DFT results

[r2SCAN+rVV10 with HSE06 band edges] Ag₂GeTeS₂ (space group Imm2), vanadium atom occupying a Ge lattice site, in the growth environment that most promotes this defect: defect formation energy with EF halfway between the VBM and CBM = 1.17 eV
[DFT-r2SCAN] PuGa2 (space group P6/mmm): volume per atom = 20.3 Å³/atom
[r2SCAN+U] InCrO₄ (space group Cmcm), (112) slab, top layer O, then O, O, O and Cr, from the bulk band edges: ionization potential = 6.17 eV
[r2SCAN+rVV10 with HSE06 band edges] zirconium disulphide (space group R3̄m), Er atom occupying a Zr lattice site (remark: 4f levels left out): (0/-1) level relative to the valence band maximum = 0.02 eV, (0/-1) level's depth below the conduction band minimum = 1.61 eV
[r2SCAN with HSE06 band edges] Nb₂O₂(SO₄)₃ (space group Pna2₁), F atom occupying an O lattice site, 4a position (0.12, 0.65, 0.23), optimal growth conditions for forming this defect (remark: further charges may be stable): defect formation energy with EF halfway between the VBM and CBM = -0.30 eV
[DFT-r2SCAN] Y₂Ir₅B₄ (space group Fmmm), (010) slab, top layer a half-occupied layer of Y₂Ir, then 2 B: outward relaxation of surface Y atoms relative to the slab center = -0.16 angstrom, outward relaxation of surface Ir atoms relative to the slab center = 0.00 angstrom
[DFT-r2SCAN] GdNiZn (space group P6̄2m), (101̄0) slab, top layer Gd, then Ni: work function φ = 2.98 eV
[r2SCAN with HSE06 band edges] ordered Cd₀.₂Zn₀.₈Se (space group R3m), Nd atom occupying a Cd lattice site (remark: 4f levels left out): (+1/0) level relative to the valence band maximum = 1.89 eV, (+1/0) level's depth below the conduction band minimum = 0.02 eV